When t-lanthanum niobate (+1.5% equibiaxial strain in (001), other strain components zero) is calculated with PBE, the ⟨d_NN⟩ is 1.990 Å, the shortest center-to-vertex distance in the Nb coordination polyhedron is 1.880 Å and the maximum first-shell bond length around niobium is 1.880 Å.
We ran PBEsol on Li3Ga (space group Fm-3m) (remark: doubtful) and found that its ⟨d_NN⟩ is 2.722 Å, its lattice constant a is 6.285 Å and its Ga-site bond length averaged over the 8 nearest neighbours is 2.722 Å.
When GaAl3O6 (space group R3) (+1.8% shear, axes [11-20] and [0001]) is calculated with PBEsol, the ⟨d_NN⟩ is 1.870 Å, the shortest center-to-vertex distance in the Ga coordination polyhedron is 1.903 Å and the maximum first-shell bond length around gallium is 2.110 Å.
We ran r2SCAN on AlPO4 (aluminium phosphate) (space group I-4) (-2.25% equibiaxial strain in (001), other strain components zero) and found that its ⟨d_NN⟩ is 1.562 Å, its shortest center-to-vertex distance in the P coordination polyhedron is 1.527 Å and its maximum first-shell bond length around phosphorus is 1.527 Å.
We ran PBE on CrTiHfN3 (space group P3m1) (+2% equibiaxial strain in (0001), other strain components zero) and found that its ⟨d_NN⟩ is 2.165 Å, its shortest center-to-vertex distance in the Ti coordination polyhedron is 2.172 Å and its maximum first-shell bond length around titanium is 2.220 Å.
We ran PBEsol on Ba2FeNbO6 (BFN) (space group P4/mmm) (+3% uniaxial deformation along [100], cell otherwise fixed) (remark: not the ground state) and found that its ⟨d_NN⟩ is 2.143 Å, its shortest center-to-vertex distance in the Nb coordination polyhedron is 1.957 Å and its maximum first-shell bond length around niobium is 2.053 Å.
We ran r2SCAN on TaNbCN (space group Pm) (+3% uniaxial deformation along [100], cell otherwise fixed) and found that its ⟨d_NN⟩ is 2.049 Å, its shortest center-to-vertex distance in the N coordination polyhedron is 2.032 Å and its maximum first-shell bond length around nitrogen is 2.221 Å.
We ran PBEsol on TiOSe (space group F-43m) (in the ZrOSe lattice) and found that its ⟨d_NN⟩ is 2.567 Å and its Ti-site bond length averaged over the 8 nearest neighbours is 2.567 Å.
When a nanosheet of Ca2FeO3Cl (strained +1% along both in-plane axes) is calculated with PBE, the ⟨d_NN⟩ is 2.201 Å, the vertical distance between the top and bottom atoms is 11.81 Å, the shortest center-to-vertex distance in the Fe coordination polyhedron is 1.921 Å and the maximum first-shell bond length around iron is 1.946 Å.
We ran PBEsol on InAlO3 (space group R3c) (in the BiAlO3 lattice) and found that its ⟨d_NN⟩ is 1.995 Å and its In-site bond length averaged over the 6 nearest neighbours is 2.235 Å.
We ran rev-vdW-DF2 on ZnSnO2 (space group Pm) (in the CdSnO2 lattice) and found that its ⟨d_NN⟩ is 2.001 Å and its Zn-site bond length averaged over the 4 nearest neighbours is 2.323 Å.
We ran PBEsol on Ag3CuNi2Sn2 (space group Pm) (+4.5% shear, axes [100] and [010]) and found that its ⟨d_NN⟩ is 2.670 Å, its shortest center-to-vertex distance in the Cu coordination polyhedron is 2.635 Å and its maximum first-shell bond length around copper is 3.017 Å.
When KLiTa2O6 (space group R3) (+3% uniaxial deformation along [0001], cell otherwise fixed) is calculated with PBEsol, the ⟨d_NN⟩ is 2.013 Å, the shortest center-to-vertex distance in the Ta coordination polyhedron is 1.906 Å and the maximum first-shell bond length around tantalum is 2.117 Å.
We ran PBEsol on Li2BiNbO6 (space group R3) (-1.5% equibiaxial strain in (0001), other strain components zero) and found that its ⟨d_NN⟩ is 1.948 Å, its shortest center-to-vertex distance in the Nb coordination polyhedron is 1.920 Å and its maximum first-shell bond length around niobium is 2.039 Å.
When ReFePtNi (space group Pmmm) (in the MnFePtNi lattice) is calculated with PBE, the ⟨d_NN⟩ is 2.630 Å and the Re-site bond length averaged over the 12 nearest neighbours is 2.648 Å.
We ran r2SCAN on TiVCN (space group P4/mmm) (in the TiNbCN lattice) and found that its ⟨d_NN⟩ is 2.181 Å and its V-site bond length averaged over the 6 nearest neighbours is 2.187 Å.
When a nanosheet of BiSbS3 is calculated with PBE, the ⟨d_NN⟩ is 2.643 Å, the vertical distance between the top and bottom atoms is 6.567 Å, the lattice constant a is 3.969 Å, the lattice parameter b is 7.078 Å and the average first-shell bond length around the S site is 2.854 Å.
We ran PBE on Ti3CoPd2Ge3 (space group Amm2) (+2.25% shear strain between [010] and [001]) and found that its ⟨d_NN⟩ is 2.494 Å, its shortest center-to-vertex distance in the Ti coordination polyhedron is 2.630 Å and its maximum first-shell bond length around titanium is 3.097 Å.
We ran PBE on a nanosheet of Ti2Si2S4TeSe3 and found that its ⟨d_NN⟩ is 2.414 Å, its vertical distance between the top and bottom atoms is 3.173 Å, its lattice constant a is 6.774 Å, its lattice parameter b is 12.45 Å and its Ti-site bond length averaged over the 6 nearest neighbours is 2.539 Å.
When MnP-type platinum silicide (+3% uniaxial deformation along [100], cell otherwise fixed) is calculated with PBE, the ⟨d_NN⟩ is 2.450 Å, the shortest center-to-vertex distance in the Si coordination polyhedron is 2.450 Å and the maximum first-shell bond length around silicon is 2.929 Å.
When Ag2PbSnS4 (space group C2/m) (in the Ag2PbGeS4 lattice) is calculated with PBE, the ⟨d_NN⟩ is 2.688 Å and the Sn-site bond length averaged over the 6 nearest neighbours is 2.701 Å.
When CaPbSn2O6 (space group P4/mmm) (in the CaPbTi2O6 lattice) is calculated with PBEsol, the ⟨d_NN⟩ is 2.094 Å and the Sn-site bond length averaged over the 6 nearest neighbours is 1.942 Å.
When PbO2 (space group P42/mnm) (on the lattice of CrO2) is calculated with r2SCAN, the ⟨d_NN⟩ is 1.868 Å and the Pb-site bond length averaged over the 6 nearest neighbours is 1.906 Å.
When ScCo3B2 (space group P6/mmm) (+1.5% biaxial strain in the (11-20) plane, other dimensions held) is calculated with PBE, the ⟨d_NN⟩ is 2.196 Å, the shortest center-to-vertex distance in the Co coordination polyhedron is 2.067 Å and the maximum first-shell bond length around cobalt is 2.074 Å.
When GeBi2Sb2Te7 (space group P3m1) (+0.75% shear, axes [1-100] and [0001]) is calculated with rev-vdW-DF2, the ⟨d_NN⟩ is 3.050 Å, the shortest center-to-vertex distance in the Ge coordination polyhedron is 2.999 Å and the maximum first-shell bond length around germanium is 3.018 Å.
When Al2B2N3As (space group Amm2) (in the Al2B2N3P lattice) is calculated with PBEsol, the ⟨d_NN⟩ is 1.768 Å and the As-site bond length averaged over the 2 nearest neighbours is 1.908 Å.
When TaW5N6 (space group P3m1) (on the lattice of TaNb5N6) is calculated with r2SCAN, the ⟨d_NN⟩ is 1.978 Å and the W-site bond length averaged over the 4 nearest neighbours is 2.072 Å.
When Ba3SrSi8 (space group Cmmm) (+1.6% biaxial strain in the (001) plane, other dimensions held) is calculated with PBEsol, the ⟨d_NN⟩ is 2.724 Å, the shortest center-to-vertex distance in the Sr coordination polyhedron is 3.371 Å and the maximum first-shell bond length around strontium is 3.477 Å.
When a nanosheet of GeSe (germanium monoselenide) (strained +0.75% along both in-plane axes) is calculated with PBEsol, the ⟨d_NN⟩ is 2.502 Å, the vertical distance between the top and bottom atoms is 2.624 Å, the shortest center-to-vertex distance in the Se coordination polyhedron is 2.502 Å and the maximum first-shell bond length around selenium is 2.669 Å.
When PtPd2NiGe4 (space group Pm) (-4.5% equibiaxial strain in (001), other strain components zero) is calculated with PBE, the ⟨d_NN⟩ is 2.412 Å, the shortest center-to-vertex distance in the Pd coordination polyhedron is 2.386 Å and the maximum first-shell bond length around palladium is 2.919 Å.
We ran PBE on MgY2Te4 (space group P-6m2) (+2% equibiaxial strain in (0001), other strain components zero) and found that its ⟨d_NN⟩ is 2.895 Å, its shortest center-to-vertex distance in the Mg coordination polyhedron is 2.890 Å and its maximum first-shell bond length around magnesium is 3.075 Å.
When Ge2Si (space group Imma) (+1.5% shear, axes [001] and [100]) is calculated with r2SCAN, the ⟨d_NN⟩ is 2.404 Å, the shortest center-to-vertex distance in the Ge coordination polyhedron is 2.410 Å and the maximum first-shell bond length around germanium is 2.453 Å.